Simulation summary

Formula; Symmetry; System; Theory; Remark; Result; measured
L12 Pt3Fe; Pm-3m; (111) surface, 6.7 Å film; DFT-PBEsol; not the ground state; surface formation energy 1.9 J/m^2; -
face-centered cubic Zr; -; (001) surface plane, 6.7 Å slab; DFT (LDA); doubtful: it includes the strain energy of another functional's geometry; surface formation energy 1.6 J/m^2; Zr (α (hcp), P63/mmc): mean surface energy = 1.9 J/m²
HgGeBr5Cl; -; sheet; PBE+D3; doubtful: it includes the strain energy of another functional's geometry; mixing enthalpy ΔH_mix with respect to HgGeCl6 and HgGeBr6 in the same 2D structure -1.359 meV per atom; -
anatase-type SnO2; I4_1/amd; (100) surface plane, 6.0 Å slab; DFT (r2SCAN); doubtful: it includes the strain energy of another functional's geometry; surface formation energy 1.3 J/m^2; -